DFT results

Compound & Space group & System & Functional & Remark & Result \\
\hline
Sr$_3$Pt$_4$Ge$_2$ & C2/m, #12 & - & PET-MAD-S 1.6 (machine-learned potential) & without LO-TO splitting & highest zone-center phonon 241 cm-1 \\
TiSn$_3$S$_8$ & P$\bar{3}$m1, #164 & - & HSE06+D3(BJ) & - & theoretical widest gap near the Fermi level 1.345 eV; theoretical gap between filled and empty levels 1.345 eV \\
Cu$_3$AsS$_4$ & P$\bar{4}$3m, #215 & Te$_\text{S}$, 1 of 16 replaced & DFT (PBEsol) & - & substitution energy 0.77 eV \\
Ba3Sr4 & I4/mmm & (101) surface, 4.7 Å film & r2SCAN+D4 & - & work function 2.46 eV \\